Task: estimate the r²SCAN result for SrNiO3 (P63mc).
Answer: heat of formation -2.0 eV per atom

Task: estimate the MS-PBEl result for Fe1 Re7 (Fm-3m) (remark: doubtful: it includes the strain energy of another functional's geometry).
Answer: heat of formation 0.1 eV per atom